At the DFT (LDA) level, W replacing Cr (WCr) in CrFeAl₂ (P4/mmm, No. 123) (substitution level 1/8) shows a ΔE_sub of 0.30 eV. At the DFT-PBEsol level, Mo substituting for Mn in L10 MnGa (P4/mmm) (under +1.5% of biaxial strain in the (001) plane, 25% Mo) shows a unit-cell parameter a of 2.727 Å, a c-axis lattice parameter of 3.697 Å, a doped-site bond distance d_avg, averaged over the 12 nearest neighbours of 2.690 Å and a volumetric strain based on volume per atom of 5.315 %. According to DFT (LDA), the neutral N vacancy (VN) (next to 2 Al and 2 Ga) in ordered Ga₀.₂₅Al₀.₇₅N (C222, No. 21) (biaxially strained by -2.4% in the (110) plane ({100} in cubic notation), cell of 32 atoms) (remark: doubtful) has a total spin moment ms of the cell of 0.184 μB and a largest local spin magnetic moment μ_spin of 0.043 μB. At the DFT-PBEsol level, the neutral Si vacancy (VSi) (site 2 of 6) in Ge₄Si₃ (R3m, No. 160) (in the germanium-rich limit, using a cell of 42 atoms) (remark: doubtful) shows an E_f of 2.53 eV.